Calculated properties

Rh2PdAl3 (P4/mmm), Hg substituting for Al (8-fold site), 8.33% Hg
functional: MS-PBEl
density of states within about 0.4 eV of the Fermi level: 0.358 states/eV per atom

Ba2Cu2Cd2S5 (C2/m), (100) surface, 19.9 Å film
functional: HISS+SOC
electron affinity: 2.02 eV

Cd2 Se3 Zn1, (110)-oriented slab, about 8 Å thick ({21-30} on the underlying hexagonal axes), with Te for the outermost Se
functional: HSE12
electron affinity: 3.54 eV

cubic MoO2 (molybdenum(IV) oxide) (Fm-3m, No. 225), (1 1 0) slab, 8.7 Å film
functional: PBEsol+DMFT
largest lasting moment of a d shell in the paramagnet: 1.855 μB
largest instantaneous moment of a d shell: 2.182 μB

trigonal Mo1 N6 Ta2 W3 (P3m1, No. 156)
functional: r²SCAN+SOC
density of states within about 0.4 eV of the Fermi level: 0.582 states/eV per atom

tetragonal Co4 Fe5 Ni1 (P4/m, No. 83), (1 1 0) slab, 8.8 Å film
functional: r²SCAN+rVV10
density of states within about 0.2 eV of the Fermi level: 0.593 states/eV per atom
spin polarisation near the Fermi level: -50.27 %
largest spin moment on one atom: 3.299 μB

hexagonal Ca1 Cu1 Sb1 (P63/mmc, No. 194), (11-20) slab, 6.6 Å film
functional: r2SCAN
computed band gap: 0.73 eV

cubic Fe1 Ru1 Sc1 Ta1 (F-43m, No. 216), (1 1 0) slab, 8.7 Å film
functional: LDA
work function: 4.52 eV

beta-moly disilicide (P6222, No. 180), substitutional ruthenium on the silicon site (Ru_Si), 1 in 18
functional: rVV10
computed gap between filled and empty levels: 0.000 eV

orthorhombic S3 Se2 Te1 Zn6 (C222, No. 21), neutral selenium vacancy defect (Vac_Se), 24-atom cell, from the pure elements
functional: r2SCAN
formation energy: 3.83 eV

rhombohedral Mo7 Nb1 (R-3m, No. 166), neutral niobium vacancy defect (Vac_Nb), 32-atom cell
functional: PBEsol
density of states within about 0.4 eV of the Fermi level: 0.614 states/eV per atom

rhombohedral As1 Cu1 Ge1 S1 (R3m, No. 160), (11-20) slab, 3.8 Å film
functional: HSE12s
computed smallest direct gap: 1.799 eV

Cd6HgS4Se3 (R3m), neutral S interstitial, 42-atom cell
functional: r2SCAN
largest shift of a host atom: 1.096 Å

tetragonal C2 La1 Rh1 (P41, No. 76), neutral lanthanum vacancy defect (Vac_La), 32-atom cell, from the pure elements
functional: PET-MAD-S 1.6 (machine-learned potential)
formation energy: 4.50 eV

LaPdGe2 (Cmcm), (001) surface, 6.6 Å film
functional: PET-MAD-S 1.6 (machine-learned potential)
surface energy: 1.00 J/m2

tetragonal Hf1 Mg1 Sb1 (P4/nmm, No. 129), (0 0 1) slab, 7.3 Å film
functional: PBEsol+SOC
remark: doubtful
work function: 3.82 eV

hexagonal ordered Hf0.5Ti0.5N (P63/mmc, No. 194)
functional: HSE06
density of states within about 0.4 eV of the Fermi level: 0.059 states/eV per atom

Nb1 Rh1, (101)-oriented slab, about 11 Å thick
functional: N12
work function: 3.96 eV

MnZn2WO6 (R3), neutral F interstitial, 40-atom cell
functional: r²SCAN+rVV10
remark: not the ground state; doubtful
computed widest gap near the Fermi level: 0.692 eV

tetragonal Al1 Rh3 (P4/mbm, No. 127), neutral rhodium vacancy defect (Vac_Rh) (13-fold site), 32-atom cell
functional: r2SCAN
density of states within about 0.4 eV of the Fermi level: 0.841 states/eV per atom

orthorhombic Cd1 Hg4 S1 Se4 (Imm2, No. 44), neutral selenium vacancy defect (Vac_Se) (site 2 of 4), 30-atom cell, from the pure elements
functional: r2SCAN
formation energy: 1.92 eV

cubic As1 Bi3 Ga4 (P-43m, No. 215), neutral arsenic vacancy defect (Vac_As), 32-atom cell
functional: HSE06
density of states within about 0.4 eV of the Fermi level: 0.347 states/eV per atom

TiNbMo14 (Cmmm), neutral Nb-on-Mo antisite (site 1 of 6), 32-atom cell, from the pure elements
functional: r²SCAN+D3(BJ)
formation energy: -0.27 eV

tetragonal Al1 Au1 (P4/nmm, No. 129)
functional: PET-MAD-S 1.6 (machine-learned potential)
formation energy: -0.36 eV/atom
experiment: Al1 Au1 (phase not stated): formation enthalpy = -77.4 kJ/mol (assumed ordered)

tetragonal UBi2 (uranium dibismuthide) (P4/nmm, No. 129), (1 0 0) slab, 11.0 Å film
functional: LDA
remark: not the ground state
net magnetic moment: 0.65 μB/atom

monoclinic In2S3 (indium sulphide) (Cm, No. 8), nanosheet, 1 layer
functional: r²SCAN+D3(BJ)
remark: doubtful
ionization energy: 7.05 eV

CsCl-type DyCd, (1 1 0) slab, 7.9 Å film
functional: MACE-MPA-0 (machine-learned potential)
surface energy: 0.83 J/m2

alpha-iron disilicide, substitutional ruthenium on the silicon site (Ru_Si), 1 in 16
functional: rMS-RPBEl
density of states within about 0.4 eV of the Fermi level: 0.358 states/eV per atom

tetragonal Ga2 Sc2 Zr1 (P4/mbm, No. 127)
functional: PET-OMAD-S (machine-learned potential)
lowest optical phonon at the zone centre (negative if imaginary): 85.85 cm⁻¹

tetragonal Al3 Ni2 Ru3 Ti2 (P4mm, No. 99), (1 1 0) slab, 8.5 Å film
functional: r²SCAN+rVV10
remark: doubtful: it includes the strain energy of another functional's geometry
surface energy: 2.50 J/m2

CuVO3 (Im-3)
functional: PBEsol+DMFT
largest lasting moment of a d shell in the paramagnet: 0.651 μB
largest instantaneous moment of a d shell: 1.531 μB
mass enhancement of the quasiparticles: 3.217

tetragonal molybdenum digermanide, substitutional rhenium on the germanium site (Re_Ge), 1 in 18
functional: r2SCAN
density of states within about 0.4 eV of the Fermi level: 0.372 states/eV per atom